Simulation summary

Compound, System, Functional, Remark, "Change in apparent activation energy relative to the clean surface, both measured from the gas phase [eV]"
N₂H₄* → 2 NH₂* over rhodium(111) bearing 1.9 (EtCp) per nm², surface cell area 1.57 nm², RPBE//rev-vdW-DF2, the clean surface's cell may differ in width, 0.54
the reaction HCOOH* → HCOO* + H* on Ir(211) precovered with 1.6 acac per nm², "1.82 nm² cell, acac: acetylacetonate", RPBE//rev-vdW-DF2, "the layer has a lower arrangement that the search missed; counts from the reactant's rearranged layer; the top may be too high, as its layer is in a higher form than the reactant's; the search may have missed a lower arrangement of the layer; the clean surface's cell may differ in width", 0.22